Calculated properties

MoOCl4 on hydroxylated anatase TiO2(001) with 4.7 terminal OH per nm², 0.78 intact molecules per nm² by r2SCAN+rVV10 (remark: not checked against measurements; the real surface's reconstruction is left out) -> adsorption energy (negative if bound) -1.14 eV
HF adsorbed on hydroxylated wurtzite ZnO(0001) with 5.6 bridging OH per nm², 0.92 intact molecules per nm² by r2SCAN+rVV10 (remark: not checked against measurements; the slab has an unscreened polarization field; at best metastable, as a reacted form is lower in r2SCAN+rVV10) -> adsorption energy (negative if bound) -0.57 eV
TiCl4 on unpassivated, bare Ta(110), 0.81 intact molecules per nm² by vdW-DF2 (remark: the same calculation in r2SCAN+rVV10 missed its lab check) -> adsorption energy (negative if bound) -2.17 eV
Ru(acac)2(CO)2 adsorbed on Ru(0001) precovered with 1.3 acac per nm², 1.59 nm² cell, acac: acetylacetonate by r2SCAN+rVV10//rev-vdW-DF2 (remark: the same calculation in rev-vdW-DF2 missed its lab check on clean surfaces) -> adsorption energy E_ads (negative = bound) -3.55 eV, shift in adsorption energy vs. the clean surface (positive if weaker) 0.15 eV
MoCl5 on the (110) surface of molybdenum precovered with 8.0 chlorine atoms per nm², A = 1.12 nm² by r2SCAN+rVV10//rev-vdW-DF2 (remark: the same calculation in rev-vdW-DF2 missed its lab check on clean surfaces; the layer rearranges into a higher form than its reference, and a lower one may exist; an adsorbed state may be short-lived) -> adsorption energy E_ads (negative = bound) -1.60 eV
CH3CCH adsorbed on the Si-terminated NiSi2(111) surface by rev-vdW-DF2 (remark: this method missed its lab check) -> adsorption energy E_ads (negative = bound) -1.80 eV, formation energy relative to CH4(g) and H2(g) 3.04 eV
atomic O adsorbed on hydroxylated α-Al2O3(0001), with 15.3 bridging OH per nm², areal density of adsorbates: 0.73 nm⁻² by r2SCAN+rVV10 (remark: not checked against measurements) -> adsorption energy (negative if bound) -1.16 eV, energy of adsorption from half an isolated O2 molecule 1.68 eV
Ti(NMe2)4 adsorbed on amorphous InGaZnO4 with 6.9 OH per nm², 0.86 intact molecules per nm² by r2SCAN+rVV10 (remark: not checked against measurements; one small patch, and a learned potential made the glass; the surface is metastable, as it has a lower form) -> adsorption energy (negative if bound) -2.31 eV
atomic F adsorbed on hydroxylated monoclinic ZrO2(-111), with 4.5 bridging OH per nm², coverage 0.75 per nm² by r2SCAN+rVV10 (remark: not checked against measurements; a bond of the surface opens) -> adsorption energy (negative if bound) -2.95 eV, energy of adsorption from half an isolated F2 molecule -2.09 eV
H2O adsorbed on Ge(100)-(2×1), with one Cl on each dimer atom, coverage 0.78 per nm², intact by RPA@PBEsol//r2SCAN+rVV10 (remark: not checked against measurements) -> adsorption energy (negative if bound) -0.42 eV
Zn(C2H5)(acac) adsorbed on Ni(111), acac: acetylacetonate by r2SCAN+rVV10//rev-vdW-DF2 (remark: the same calculation in rev-vdW-DF2 missed its lab check; some starts fell apart, so it may be short-lived) -> adsorption energy E_ads (negative = bound) -2.47 eV, formation energy (reference phases: Zn(s), CH4(g), H2O(g), H2(g)) 5.40 eV
SiH2(NHtBu)2 adsorbed on amorphous SiO2 with 4.1 Si-CH3 per nm², 0.69 intact molecules per nm² by rev-vdW-DF2//r2SCAN+rVV10 (remark: not checked against measurements; one small patch, and a learned potential made the glass) -> adsorption energy (negative if bound) -0.63 eV
TaF3 adsorbed on the Al-terminated Al3Ta(110) surface by rev-vdW-DF2 (remark: this method missed its lab check) -> adsorption energy E_ads (negative = bound) -3.35 eV, E_form (ref. Ta(s), HF(g), H2(g)) -4.01 eV
clean AlN(10-10) with adsorbed H2, 1.08 intact molecules per nm² by rev-vdW-DF2//r2SCAN+rVV10 (remark: not checked against measurements; at best metastable, as a reacted form is lower in r2SCAN+rVV10) -> adsorption energy (negative if bound) -0.22 eV
3-hexyne adsorbed on Si(100)-(2×1), with one OH and one H on each dimer, and every OH on the same side of the row, coverage 0.85 per nm², intact by ωB97M-V//r2SCAN+rVV10 (remark: not checked against measurements; at best metastable, as a reacted form is lower in r2SCAN+rVV10) -> adsorption energy (negative if bound) -0.62 eV
Ni(EtCp)2 adsorbed on bare Cu(111), 0.67 intact molecules per nm² by vdW-DF2 (remark: the same calculation in r2SCAN+rVV10 missed its lab check; at best metastable, as a reacted form is lower in r2SCAN+rVV10) -> adsorption energy (negative if bound) -0.77 eV
Al(C2H5)2(acac) adsorbed on Al-terminated θ-CuAl2(001), acac: acetylacetonate by rev-vdW-DF2 (remark: this method missed its lab check) -> adsorption energy E_ads (negative = bound) -2.01 eV, formation energy (reference phases: Al(s), CH4(g), H2O(g), H2(g)) 4.22 eV
tricarbonyl(1,3-cyclohexadiene)ruthenium adsorbed on β-Si3N4(0001) with 6.0 F and 6.0 NH per nm², 0.67 intact molecules per nm² by rev-vdW-DF2//r2SCAN+rVV10 (remark: not checked against measurements) -> adsorption energy (negative if bound) -0.52 eV
BH3 adsorbed on a free monolayer of MoS2, coverage 0.72 per nm², intact by r2SCAN+rVV10 (remark: not checked against measurements; counts from the monomer, though the vapour can be largely dimers) -> adsorption energy (negative if bound) -0.80 eV
CH4 on bare C54-phase TiSi2(001), 0.64 intact molecules per nm² by optB88-vdW (remark: not checked against measurements; the thin slab distorts; the surface is metastable, as it has a lower form) -> adsorption energy (negative if bound) -0.31 eV
BF3 adsorbed on hydroxylated hexagonal La2O3(0001), with 10.0 OH per nm², coverage 0.83 per nm², intact by HSE06-D3//r2SCAN+rVV10 (remark: not checked against measurements; one of several forms of this termination; the surface is metastable, as it has a lower form) -> adsorption energy (negative if bound) -2.44 eV
trisilylamine adsorbed on TiN(111), with a full layer of O in the places of the next N, and H on one O in three, coverage 1.08 per nm², intact by rev-vdW-DF2 (remark: not checked against measurements; an idealized termination) -> adsorption energy (negative if bound) -0.67 eV
Ir(MeCp)(chd) adsorbed on Ir(111) precovered with 7.4 O per nm², 1.61 nm² cell, chd: 1,3-cyclohexadiene by optB88-vdW//rev-vdW-DF2 (remark: the same calculation in rev-vdW-DF2 missed its lab check on clean surfaces; an adsorbed state may be short-lived) -> adsorption energy E_ads (negative = bound) -1.24 eV, shift in adsorption energy vs. the clean surface (positive if weaker) 0.02 eV
pyrrole adsorbed on amorphous Si2N2O with 1.7 NH2, 3.4 OH and 3.4 NH per nm², 0.85 intact molecules per nm² by rev-vdW-DF2//r2SCAN+rVV10 (remark: not checked against measurements; one small patch, and a learned potential made the glass; the surface is metastable, as it has a lower form) -> adsorption energy (negative if bound) -0.65 eV